Compound, Functional, Specific interfacial energy [J m⁻²]
Ni5Ga3–c-BN(001) interface, DFT (r2SCAN), 4.63
TaSn2–Si(111) interface, DFT (r2SCAN), 0.74
TiRu–3C-SiC(110) interface, DFT (r2SCAN), 1.59
VSn2 on 4H-SiC(000-1), DFT (r2SCAN), 1.44